First-principles data

Ag2 Cs1 Na1 Te2 (space group P-3m1) by SevenNet-0+D3(BJ) (machine-learned potential) → shear modulus (VRH average) 9.69 GPa, isotropic Young's modulus in the Voigt–Reuss–Hill (VRH) scheme 25.69 GPa, elastic constant C11 51.36 GPa, elastic constant C12 26.49 GPa, elastic constant C13 16.25 GPa, elastic constant C33 24.08 GPa
ScInN2 (space group Pmm2) by GGA-PBEsol → shear modulus (VRH average) 115.9 GPa, isotropic Young's modulus in the Voigt–Reuss–Hill (VRH) scheme 290.0 GPa, Poisson's ratio (Hill) 0.251, isotropic aggregate V_P 7.287 km s⁻¹, aggregate shear-wave velocity V_S 4.201 km s⁻¹
Pb5 Sn1 Te6 (space group C2/m) by GFN1-xTB (tight binding) → shear modulus (VRH average) 51.95 GPa, isotropic Young's modulus in the Voigt–Reuss–Hill (VRH) scheme 132.4 GPa, Poisson's ratio (Hill) 0.274, isotropic aggregate V_P 4.283 km s⁻¹, aggregate shear-wave velocity V_S 2.389 km s⁻¹, Debye temperature from elastic constants 257.2 K
SrPdNiZn (space group R3m) by MACE-MPA-0 (machine-learned potential) → shear modulus (VRH average) 17.28 GPa, isotropic Young's modulus in the Voigt–Reuss–Hill (VRH) scheme 46.74 GPa, elastic constant C11 120.9 GPa, elastic constant C12 64.01 GPa, elastic constant C13 14.30 GPa, elastic constant C33 77.48 GPa
Ge1 Mg2 O4 (space group Imma) by GGA-PBEsol → shear modulus (VRH average) 91.08 GPa, isotropic Young's modulus in the Voigt–Reuss–Hill (VRH) scheme 227.7 GPa, Poisson's ratio (Hill) 0.250, isotropic aggregate V_P 8.012 km s⁻¹, aggregate shear-wave velocity V_S 4.625 km s⁻¹; vs measured: Ge1 Mg2 O4 (olivine structure, Pnma): longitudinal speed of sound 7.4 km/s (polycrystal, bulk density 4.028 g/cm3), transverse speed of sound 4.22 km/s (polycrystal, bulk density 3.97 g/cm3); Ge1 Mg2 O4 (spinel, Fd-3m): shear modulus 110 GPa (single crystal, 298 K)
Mo2 Nb1 Ta3 W6 (space group Immm) by PET-OMat-S (machine-learned potential) → shear modulus (VRH average) 94.90 GPa, isotropic Young's modulus in the Voigt–Reuss–Hill (VRH) scheme 252.8 GPa, max. Γ phonon freq. (computed cell) 248.3 cm-1, ΔH_mix relative to TaW2Mo (Immm) and TaW2Nb (Immm) -4.202 meV per atom, Poisson's ratio (Hill) 0.332, isotropic aggregate V_P 4.857 km s⁻¹
Ga2AlP2As (space group I-4m2) by GFN1-xTB (tight binding) → shear modulus (VRH average) 34.70 GPa, isotropic Young's modulus in the Voigt–Reuss–Hill (VRH) scheme 88.38 GPa, elastic constant C11 118.6 GPa, elastic constant C12 29.41 GPa, elastic constant C13 48.72 GPa, elastic constant C33 94.53 GPa
Au1 Fe4 Ti1 (space group F-43m) by EAM (force field) → shear modulus (VRH average) 78.42 GPa, isotropic Young's modulus in the Voigt–Reuss–Hill (VRH) scheme 206.9 GPa, elastic constant C11 280.5 GPa, elastic constant C12 145.8 GPa, elastic constant C44 86.79 GPa, Poisson's ratio (Hill) 0.319
Cr1 Ga1 O8 V2 (space group C2/m) by SevenNet-l3i5 (machine-learned potential) → shear modulus (VRH average) 45.91 GPa, isotropic Young's modulus in the Voigt–Reuss–Hill (VRH) scheme 117.1 GPa, Poisson's ratio (Hill) 0.275, isotropic aggregate V_P 6.097 km s⁻¹, aggregate shear-wave velocity V_S 3.397 km s⁻¹, Debye temperature from elastic constants 488.8 K
In1 Ru3 Zr2 (space group P4/mmm) by PET-MAD-S 1.6 (machine-learned potential) → shear modulus (VRH average) 78.06 GPa, isotropic Young's modulus in the Voigt–Reuss–Hill (VRH) scheme 200.0 GPa, elastic constant C11 315.9 GPa, elastic constant C12 82.94 GPa, elastic constant C13 67.22 GPa, elastic constant C33 304.3 GPa
ZnLa2SiO6 (space group R-3) by GGA-PBEsol → shear modulus (VRH average) 56.51 GPa, isotropic Young's modulus in the Voigt–Reuss–Hill (VRH) scheme 153.6 GPa, elastic constant C11 260.2 GPa, elastic constant C12 159.8 GPa, elastic constant C13 117.6 GPa
B1 Ga3 In2 P6 (space group Pmm2) by PET-OMat-S (machine-learned potential) → shear modulus (VRH average) 43.90 GPa, isotropic Young's modulus in the Voigt–Reuss–Hill (VRH) scheme 110.7 GPa, Poisson's ratio (Hill) 0.261, H_V (empirical estimate) 6.628 GPa, isotropic aggregate V_P 5.666 km s⁻¹, aggregate shear-wave velocity V_S 3.223 km s⁻¹
Ge4C (space group C2/m) by GFN1-xTB (tight binding) → shear modulus (VRH average) 35.34 GPa, isotropic Young's modulus in the Voigt–Reuss–Hill (VRH) scheme 93.42 GPa, Poisson's ratio (Hill) 0.322, H_V (empirical estimate) 5.336 GPa, isotropic aggregate V_P 5.080 km s⁻¹, aggregate shear-wave velocity V_S 2.605 km s⁻¹
Ca1 S3 Sn2 (space group P-3m1) by PET-MAD-S 1.6 (machine-learned potential) → shear modulus (VRH average) 31.70 GPa, isotropic Young's modulus in the Voigt–Reuss–Hill (VRH) scheme 80.65 GPa, elastic constant C11 94.93 GPa, elastic constant C12 32.32 GPa, elastic constant C13 45.80 GPa, elastic constant C33 94.11 GPa
Ni1 Sc2 Tl1 (space group P4/mmm) by MACE-MPA-0 (machine-learned potential) → shear modulus (VRH average) 35.17 GPa, isotropic Young's modulus in the Voigt–Reuss–Hill (VRH) scheme 91.44 GPa, elastic constant C11 133.6 GPa, elastic constant C12 40.83 GPa, elastic constant C13 60.62 GPa, elastic constant C33 96.84 GPa
Cs3SbF6 (space group R3) by GGA-PBEsol → shear modulus (VRH average) 6.52 GPa, isotropic Young's modulus in the Voigt–Reuss–Hill (VRH) scheme 17.65 GPa, elastic constant C11 37.35 GPa, elastic constant C12 24.23 GPa, elastic constant C13 12.39 GPa, elastic constant C33 21.89 GPa